crystal, symmetry, system, theory, remark, result
MgHg2CdS4, I-42m, -, r2SCAN and r2SCAN+rVV10, signs depend on the cell's orientation, electro-optical coefficient r41 -9.29 pm/V; electro-optical coefficient r63 -5.50 pm/V
SrCaCuF6, P-31c, -, HSE06 hybrid DFT, -, high-frequency dielectric constant ε∞ 2.06; refractive index 1.44; birefringence Δn 0.025; reflectance R (hν < Eg) 0.032; αel 8.67 Å³ per formula unit
Cu2HfTe3, C2/m, negative charge carriers (e⁻), HSE06 + SOC, -, thermoelectric power (TEP) at 600 K with doping of 1e+18 per cubic centimetre -188 μV/K; thermoelectric power (TEP) at 600 K with doping of 1e+19 per cubic centimetre -378 μV/K; thermoelectric power (TEP) at 600 K with doping of 1e+20 per cubic centimetre -196 μV/K; thermoelectric power (TEP) at 600 K with doping of 1e+21 per cubic centimetre -43 μV/K
BeZnSi2As4, I-4, -, r2SCAN meta-GGA, -, largest phonon frequency in the Brillouin zone 515 1/cm; highest zone-centre LO frequency 515 1/cm; average phonon frequency 257 1/cm; Debye temperature from the mean lattice vibrational frequency 493 K; maximum phonon gap 104 1/cm; zero-point vibrational energy 47.8 meV per atom
Li2HgPb5, Cmcm, "Li 1s photoelectron line, reference: lithium, in space group 229", r2SCAN meta-GGA, -, core-electron binding energy (CEBE) measured from the Fermi level 55.40 eV; core-level shift 0.70 eV; initial-state term of the binding energy shift ΔEB 0.39 eV; final-state contribution to the CLS 0.31 eV
HfGeTe4, Cmc2_1, -, r2SCAN+rVV10 and r2SCAN, -, C11 92.5 GPa; C12 14.8 GPa; C13 14.7 GPa; C22 31.3 GPa; C23 14.7 GPa; C33 77.5 GPa
CsPuTeO6, Imma, -, r2SCAN meta-GGA, -, lattice vibrational free energy at 50 K 57 meV per atom; lattice vibrational free energy at 100 K 54 meV per atom; lattice vibrational free energy at 200 K 40 meV per atom; lattice vibrational free energy at 298 K 17 meV per atom; lattice vibrational free energy at 600 K -89 meV per atom; lattice vibrational free energy at 1000 K -286 meV per atom
MnHf(AsO4)2, I-4m2, at 600 K, r2SCAN+U, -, frequency below which phonons contribute 50% of κL 73 1/cm; frequency below which phonons contribute 90% of κL 193 1/cm